c-In2O3, Mo on the In site, C2-symmetric In site, charge +3, no free-carrier scattering, 1e20 defects/cm³
functional: HSE06 (partly with r²SCAN force constants) + T-matrix and Boltzmann transport
remark: the same calculation in r2SCAN missed its lab check on dopants that give free carriers; the defect's scattering is probably a little low
mean phonon-defect scattering rate from the force-constant change alone (0.5 THz): 0.092 ns⁻¹
mean phonon-defect scattering rate from the force-constant change alone (1 THz): 1.4 ns⁻¹
mean phonon-defect scattering rate from the force-constant change alone (1.5 THz): 6.8 ns⁻¹
mean phonon-defect scattering rate from the force-constant change alone (2 THz): 25 ns⁻¹
mean phonon-defect scattering rate from the force-constant change alone (3 THz): 130 ns⁻¹
mean phonon-defect scattering rate from the force-constant change alone (4 THz): 130 ns⁻¹

BN (space group F-43m), Na on B's site, charge +1, 3 unpaired electrons, no free-carrier scattering, 1e20 defects/cm³
functional: PBEsol (partly with r²SCAN force constants) + T-matrix and Boltzmann transport
remark: the same calculation in r2SCAN missed its lab check on dopants that give free carriers; the defect's scattering is probably a little low; leaves out scattering by the defect's spin or reorientation; from a small supercell, whose images affect the defect strongly
mean phonon-defect scattering rate from the force-constant change alone (3 THz): 1.6 ns⁻¹
mean phonon-defect scattering rate from the force-constant change alone (4 THz): 8.2 ns⁻¹
mean phonon-defect scattering rate from the force-constant change alone (6 THz): 350 ns⁻¹
mean phonon-defect scattering rate from the force-constant change alone (8 THz): 390 ns⁻¹
mean phonon-defect scattering rate from the force-constant change alone (12 THz): 95 ns⁻¹
mean phonon-defect scattering rate from the force-constant change alone (16 THz): 130 ns⁻¹

alpha-Al2O3 (space group R-3c), interstitial N, charge -3, no free-carrier scattering, 1e20 defects/cm³
functional: r²SCAN + T-matrix and Boltzmann transport
remark: this method missed its lab check on dopants that give free carriers; the defect's scattering is probably a little low
mean phonon-defect scattering rate from the force-constant change alone (2 THz): 0.96 ns⁻¹
mean phonon-defect scattering rate from the force-constant change alone (3 THz): 5.8 ns⁻¹
mean phonon-defect scattering rate from the force-constant change alone (4 THz): 32 ns⁻¹
mean phonon-defect scattering rate from the force-constant change alone (6 THz): 300 ns⁻¹
mean phonon-defect scattering rate from the force-constant change alone (8 THz): 230 ns⁻¹
mean phonon-defect scattering rate from the force-constant change alone (12 THz): 270 ns⁻¹

Si, Au on a lattice site, charge +1, no free-carrier scattering, 1e20 defects/cm³
functional: PBEsol (partly with r²SCAN force constants) + T-matrix and Boltzmann transport
remark: the same calculation in r2SCAN missed its lab check on dopants that give free carriers; rough, as its electronic state depends on the k-points; the force constants are rough; sensitive to a small gap between the defect's levels
mean phonon-defect scattering rate from the force-constant change alone (1 THz): 61 ns⁻¹
mean phonon-defect scattering rate from the force-constant change alone (1.5 THz): 900 ns⁻¹
mean phonon-defect scattering rate from the force-constant change alone (2 THz): 130 ns⁻¹
mean phonon-defect scattering rate from the force-constant change alone (3 THz): 76 ns⁻¹
mean phonon-defect scattering rate from the force-constant change alone (4 THz): 120 ns⁻¹
mean phonon-defect scattering rate from the force-constant change alone (6 THz): 110 ns⁻¹

3C-SiC (space group F-43m, #216), Ru on the C site, neutral, 1e20 defects/cm³
functional: PBEsol (partly with r²SCAN force constants) + T-matrix and Boltzmann transport
remark: the same calculation in r2SCAN missed its lab check; from a small supercell, whose images affect the defect strongly
mean phonon-defect scattering rate from the force-constant change alone (2 THz): 0.22 ns⁻¹
mean phonon-defect scattering rate from the force-constant change alone (3 THz): 1.3 ns⁻¹
mean phonon-defect scattering rate from the force-constant change alone (4 THz): 6.5 ns⁻¹
mean phonon-defect scattering rate from the force-constant change alone (6 THz): 73 ns⁻¹
mean phonon-defect scattering rate from the force-constant change alone (8 THz): 150 ns⁻¹
mean phonon-defect scattering rate from the force-constant change alone (12 THz): 100 ns⁻¹

zinc-blende GeSi, S on the Ge site, ordered model, charge +1, 1 unpaired electron, no free-carrier scattering, 1e20 defects/cm³
functional: r²SCAN + T-matrix and Boltzmann transport
remark: this method missed its lab check on dopants that give free carriers; leaves out scattering by the defect's spin or reorientation; rough, as its electronic state depends on the k-points; the real, disordered material conducts heat much less well; its structure depends on the supercell's size
mean phonon-defect scattering rate from the force-constant change alone (0.5 THz): 0.030 ns⁻¹
mean phonon-defect scattering rate from the force-constant change alone (1 THz): 0.59 ns⁻¹
mean phonon-defect scattering rate from the force-constant change alone (1.5 THz): 4.6 ns⁻¹
mean phonon-defect scattering rate from the force-constant change alone (2 THz): 37 ns⁻¹
mean phonon-defect scattering rate from the force-constant change alone (3 THz): 63 ns⁻¹
mean phonon-defect scattering rate from the force-constant change alone (4 THz): 60 ns⁻¹

InP, Ge on the In site, charge +1, no free-carrier scattering, 1e20 defects/cm³
functional: PBEsol (partly with r²SCAN force constants) + T-matrix and Boltzmann transport
remark: the same calculation in r2SCAN missed its lab check on dopants that give free carriers; the defect's scattering is probably a little low
mean phonon-defect scattering rate from the force-constant change alone (0.5 THz): 0.011 ns⁻¹
mean phonon-defect scattering rate from the force-constant change alone (1 THz): 0.29 ns⁻¹
mean phonon-defect scattering rate from the force-constant change alone (1.5 THz): 6.0 ns⁻¹
mean phonon-defect scattering rate from the force-constant change alone (2 THz): 34 ns⁻¹
mean phonon-defect scattering rate from the force-constant change alone (3 THz): 16 ns⁻¹

AlN, Sb on the Al site, charge -2, no free-carrier scattering, 1e20 defects/cm³
functional: HSE06 (partly with r²SCAN force constants) + T-matrix and Boltzmann transport
remark: the same calculation in r2SCAN missed its lab check on dopants that give free carriers; the defect's scattering is probably a little low; from a small supercell, whose images affect the defect strongly
mean phonon-defect scattering rate from the force-constant change alone (2 THz): 2.7 ns⁻¹
mean phonon-defect scattering rate from the force-constant change alone (3 THz): 40 ns⁻¹
mean phonon-defect scattering rate from the force-constant change alone (4 THz): 180 ns⁻¹
mean phonon-defect scattering rate from the force-constant change alone (6 THz): 190 ns⁻¹
mean phonon-defect scattering rate from the force-constant change alone (8 THz): 200 ns⁻¹
mean phonon-defect scattering rate from the force-constant change alone (12 THz): 160 ns⁻¹

GaN, O on the N site, charge +1, no free-carrier scattering, 1e20 defects/cm³
functional: HSE06 (partly with r²SCAN force constants) + T-matrix and Boltzmann transport
remark: the same calculation in r2SCAN missed its lab check on dopants that give free carriers; the defect's scattering is probably a little low
mean phonon-defect scattering rate from the force-constant change alone (1 THz): 0.0045 ns⁻¹
mean phonon-defect scattering rate from the force-constant change alone (1.5 THz): 0.026 ns⁻¹
mean phonon-defect scattering rate from the force-constant change alone (2 THz): 0.097 ns⁻¹
mean phonon-defect scattering rate from the force-constant change alone (3 THz): 0.86 ns⁻¹
mean phonon-defect scattering rate from the force-constant change alone (4 THz): 9.3 ns⁻¹
mean phonon-defect scattering rate from the force-constant change alone (6 THz): 20 ns⁻¹

ZnO, Sn on the Zn site, charge +2, no free-carrier scattering, 1e20 defects/cm³
functional: HSE06 (partly with r²SCAN force constants) + T-matrix and Boltzmann transport
remark: the same calculation in r2SCAN missed its lab check on dopants that give free carriers; the defect's scattering is probably a little low; the change in the bonds probably reaches beyond the atoms calculated
mean phonon-defect scattering rate from the force-constant change alone (1.5 THz): 1.5 ns⁻¹
mean phonon-defect scattering rate from the force-constant change alone (2 THz): 5.2 ns⁻¹
mean phonon-defect scattering rate from the force-constant change alone (3 THz): 40 ns⁻¹
mean phonon-defect scattering rate from the force-constant change alone (4 THz): 38 ns⁻¹

c-BAs, Na interstitial defect, charge +1, no free-carrier scattering, 1e20 defects/cm³
functional: HSE06 (partly with r²SCAN force constants) + T-matrix and Boltzmann transport
remark: the same calculation in r2SCAN missed its lab check on dopants that give free carriers
mean phonon-defect scattering rate from the force-constant change alone (1.5 THz): 0.11 ns⁻¹
mean phonon-defect scattering rate from the force-constant change alone (2 THz): 0.36 ns⁻¹
mean phonon-defect scattering rate from the force-constant change alone (3 THz): 2.2 ns⁻¹
mean phonon-defect scattering rate from the force-constant change alone (4 THz): 11 ns⁻¹
mean phonon-defect scattering rate from the force-constant change alone (6 THz): 78 ns⁻¹
mean phonon-defect scattering rate from the force-constant change alone (8 THz): 83 ns⁻¹

alpha-Ga2O3, Ti on the Ga site, charge +1, no free-carrier scattering, 1e20 defects/cm³
functional: HSE06 (partly with r²SCAN force constants) + T-matrix and Boltzmann transport
remark: the same calculation in r2SCAN missed its lab check on dopants that give free carriers; the defect's scattering is probably a little low
mean phonon-defect scattering rate from the force-constant change alone (1.5 THz): 0.25 ns⁻¹
mean phonon-defect scattering rate from the force-constant change alone (2 THz): 1.1 ns⁻¹
mean phonon-defect scattering rate from the force-constant change alone (3 THz): 12 ns⁻¹
mean phonon-defect scattering rate from the force-constant change alone (4 THz): 37 ns⁻¹
mean phonon-defect scattering rate from the force-constant change alone (6 THz): 26 ns⁻¹
mean phonon-defect scattering rate from the force-constant change alone (8 THz): 66 ns⁻¹

C (space group Fd-3m, #227), S on a lattice site, charge +1, 1 unpaired electron, no free-carrier scattering, 1e20 defects/cm³
functional: r²SCAN + T-matrix and Boltzmann transport
remark: this method missed its lab check on dopants that give free carriers; leaves out scattering by the defect's spin or reorientation
mean phonon-defect scattering rate from the force-constant change alone (4 THz): 0.73 ns⁻¹
mean phonon-defect scattering rate from the force-constant change alone (6 THz): 4.3 ns⁻¹
mean phonon-defect scattering rate from the force-constant change alone (8 THz): 18 ns⁻¹
mean phonon-defect scattering rate from the force-constant change alone (12 THz): 170 ns⁻¹
mean phonon-defect scattering rate from the force-constant change alone (16 THz): 150 ns⁻¹
mean phonon-defect scattering rate from the force-constant change alone (24 THz): 76 ns⁻¹

GaAs, Sb on the Ga site, charge +1, 1 unpaired electron, no free-carrier scattering, 1e20 defects/cm³
functional: HSE06 (partly with r²SCAN force constants) + T-matrix and Boltzmann transport
remark: the same calculation in r2SCAN missed its lab check on dopants that give free carriers; the defect's scattering is probably a little low; leaves out scattering by the defect's spin or reorientation; from a small supercell, whose images affect the defect strongly
mean phonon-defect scattering rate from the force-constant change alone (0.5 THz): 0.25 ns⁻¹
mean phonon-defect scattering rate from the force-constant change alone (1 THz): 8.0 ns⁻¹
mean phonon-defect scattering rate from the force-constant change alone (1.5 THz): 200 ns⁻¹
mean phonon-defect scattering rate from the force-constant change alone (2 THz): 84 ns⁻¹
mean phonon-defect scattering rate from the force-constant change alone (3 THz): 38 ns⁻¹
mean phonon-defect scattering rate from the force-constant change alone (4 THz): 5.1 ns⁻¹

AlAs, Zr on the Al site, charge +1, no free-carrier scattering, 1e20 defects/cm³
functional: PBEsol (partly with r²SCAN force constants) + T-matrix and Boltzmann transport
remark: the same calculation in r2SCAN missed its lab check on dopants that give free carriers; the defect's scattering is probably a little low
mean phonon-defect scattering rate from the force-constant change alone (0.5 THz): 0.077 ns⁻¹
mean phonon-defect scattering rate from the force-constant change alone (1 THz): 1.6 ns⁻¹
mean phonon-defect scattering rate from the force-constant change alone (1.5 THz): 13 ns⁻¹
mean phonon-defect scattering rate from the force-constant change alone (2 THz): 97 ns⁻¹
mean phonon-defect scattering rate from the force-constant change alone (3 THz): 59 ns⁻¹
mean phonon-defect scattering rate from the force-constant change alone (4 THz): 45 ns⁻¹

InAs, P on the As site, neutral, 1e20 defects/cm³
functional: HSE06 (partly with r²SCAN force constants) + T-matrix and Boltzmann transport
remark: the same calculation in r2SCAN missed its lab check
mean phonon-defect scattering rate from the force-constant change alone (0.5 THz): 0.0013 ns⁻¹
mean phonon-defect scattering rate from the force-constant change alone (1 THz): 0.040 ns⁻¹
mean phonon-defect scattering rate from the force-constant change alone (1.5 THz): 1.0 ns⁻¹
mean phonon-defect scattering rate from the force-constant change alone (2 THz): 5.5 ns⁻¹

ZnInGaO4 (space group R3m, #160), Mg on the In site, ordered model, charge -1, no free-carrier scattering, 1e20 defects/cm³
functional: HSE06 (partly with r²SCAN force constants) + T-matrix and Boltzmann transport
remark: the same calculation in r2SCAN missed its lab check on dopants that give free carriers; the defect's scattering is probably a little low; the real, disordered material conducts heat much less well
mean phonon-defect scattering rate from the force-constant change alone (0.5 THz): 0.0057 ns⁻¹
mean phonon-defect scattering rate from the force-constant change alone (1 THz): 0.086 ns⁻¹
mean phonon-defect scattering rate from the force-constant change alone (1.5 THz): 0.38 ns⁻¹
mean phonon-defect scattering rate from the force-constant change alone (2 THz): 1.1 ns⁻¹
mean phonon-defect scattering rate from the force-constant change alone (3 THz): 24 ns⁻¹
mean phonon-defect scattering rate from the force-constant change alone (4 THz): 32 ns⁻¹

zinc-blende AlP, As on the Al site, neutral, 1e20 defects/cm³
functional: HSE06 (partly with r²SCAN force constants) + T-matrix and Boltzmann transport
remark: the same calculation in r2SCAN missed its lab check; from a small supercell, whose images affect the defect strongly
mean phonon-defect scattering rate from the force-constant change alone (1 THz): 1.3 ns⁻¹
mean phonon-defect scattering rate from the force-constant change alone (1.5 THz): 9.3 ns⁻¹
mean phonon-defect scattering rate from the force-constant change alone (2 THz): 56 ns⁻¹
mean phonon-defect scattering rate from the force-constant change alone (3 THz): 240 ns⁻¹
mean phonon-defect scattering rate from the force-constant change alone (4 THz): 100 ns⁻¹
mean phonon-defect scattering rate from the force-constant change alone (6 THz): 47 ns⁻¹

AlSb, P on the Sb site, neutral, 1e20 defects/cm³
functional: r²SCAN + T-matrix and Boltzmann transport
remark: this method missed its lab check
mean phonon-defect scattering rate from the force-constant change alone (0.5 THz): 0.0057 ns⁻¹
mean phonon-defect scattering rate from the force-constant change alone (1 THz): 0.14 ns⁻¹
mean phonon-defect scattering rate from the force-constant change alone (1.5 THz): 1.8 ns⁻¹
mean phonon-defect scattering rate from the force-constant change alone (2 THz): 14 ns⁻¹
mean phonon-defect scattering rate from the force-constant change alone (3 THz): 43 ns⁻¹

baddeleyite-type HfO2, Nb on the Hf site, charge +1, no free-carrier scattering, 1e20 defects/cm³
functional: PBEsol (partly with r²SCAN force constants) + T-matrix and Boltzmann transport
remark: the same calculation in r2SCAN missed its lab check on dopants that give free carriers; the defect's scattering is probably a little low; the host's anharmonic force constants fit less well than usual
mean phonon-defect scattering rate from the force-constant change alone (1.5 THz): 0.28 ns⁻¹
mean phonon-defect scattering rate from the force-constant change alone (2 THz): 1.1 ns⁻¹
mean phonon-defect scattering rate from the force-constant change alone (3 THz): 7.1 ns⁻¹
mean phonon-defect scattering rate from the force-constant change alone (4 THz): 13 ns⁻¹
mean phonon-defect scattering rate from the force-constant change alone (6 THz): 18 ns⁻¹
mean phonon-defect scattering rate from the force-constant change alone (8 THz): 29 ns⁻¹

MgO, P on the O site, charge -1, no free-carrier scattering, 1e20 defects/cm³
functional: r²SCAN + T-matrix and Boltzmann transport
remark: this method missed its lab check on dopants that give free carriers; the defect's scattering is probably a little low
mean phonon-defect scattering rate from the force-constant change alone (2 THz): 0.24 ns⁻¹
mean phonon-defect scattering rate from the force-constant change alone (3 THz): 1.8 ns⁻¹
mean phonon-defect scattering rate from the force-constant change alone (4 THz): 9.5 ns⁻¹
mean phonon-defect scattering rate from the force-constant change alone (6 THz): 290 ns⁻¹
mean phonon-defect scattering rate from the force-constant change alone (8 THz): 200 ns⁻¹
mean phonon-defect scattering rate from the force-constant change alone (12 THz): 260 ns⁻¹

diamond-cubic Ge (space group Fd-3m), O on Ge's site, neutral, O relaxed off the site, 1e20 defects/cm³
functional: r²SCAN + T-matrix and Boltzmann transport
remark: this method missed its lab check; rough, as an atom is too loosely held to be harmonic; sensitive to a small gap between the defect's levels
mean phonon-defect scattering rate from the force-constant change alone (0.5 THz): 0.30 ns⁻¹
mean phonon-defect scattering rate from the force-constant change alone (1 THz): 44 ns⁻¹
mean phonon-defect scattering rate from the force-constant change alone (1.5 THz): 110 ns⁻¹
mean phonon-defect scattering rate from the force-constant change alone (2 THz): 110 ns⁻¹
mean phonon-defect scattering rate from the force-constant change alone (3 THz): 96 ns⁻¹
mean phonon-defect scattering rate from the force-constant change alone (4 THz): 53 ns⁻¹